First-principles data

ordered Si₀.₂₅Ge₀.₇₅ (P4̄m2) / GGA-PBEsol / density: 4.601 g/cm³ / mean distance to the nearest neighbour: 2.425 Å / mean distance from Si to its 4 nearest neighbours: 2.415 Å / mean distance from Ge to its 4 nearest neighbours: 2.440 Å
In2Ga2MgCdO8 (Cm) / GGA-PBEsol / density: 6.130 g/cm³ / mean distance to the nearest neighbour: 2.010 Å / lattice constant a: 17.60 Å / lattice constant b: 3.359 Å / lattice constant c: 5.844 Å / β of the conventional cell: 96.43 °
NaScAg2AsP (P321) / GGA-PBE / density: 5.604 g/cm³ / mean distance to the nearest neighbour: 2.687 Å / lattice constant a: 6.886 Å / lattice constant c: 8.433 Å / mean distance from As to its 9 nearest neighbours: 2.843 Å / mean distance from P to its 9 nearest neighbours: 2.813 Å
Y₂ScTl₉ (P3̄m1) / GGA-PBEsol / density: 11.37 g/cm³ / mean distance to the nearest neighbour: 3.236 Å / lattice constant a: 6.612 Å / lattice constant c: 7.959 Å / mean distance from Y to its 12 nearest neighbours: 3.299 Å